DFT results

| Crystal | Symmetry | Case | Functional | Remark | Result |
|---|---|---|---|---|---|
| Hg4BeSe5 | I-4 | Hg vacancy | r2SCAN+rVV10 with HSE06 band edges | further charges may be stable | trap level E_t − E_v (2+/0) 0.07 eV; trap depth E_c − E_t (2+/0) 0.55 eV; trap level E_t − E_v (0/2−) 0.30 eV; trap depth E_c − E_t (0/2−) 0.32 eV |
| wurtzite-stannite SnCdCu2S4 | - | In substitutional on Cd | DD-RSH-CAM | - | trap level E_t − E_v (1+/0) 1.55 eV; trap depth E_c − E_t (1+/0) 0.01 eV |
| rutile GeO2 | P4_2/mnm, tetragonal | pair made of a N substitutional on O and a Ga substitutional on Ge | PBE0 | Ga_Ge–N_O(+3) has rearranged away from the named sites | trap level E_t − E_v (3+/1−) 1.53 eV |
| BaIn2Se4 (barium indium selenide) | Fddd, orthorhombic | H interstitial | r2SCAN+rVV10 with HSE06 band edges | - | trap level E_t − E_v (1+/1−) 1.66 eV; trap depth E_c − E_t (1+/1−) 1.01 eV |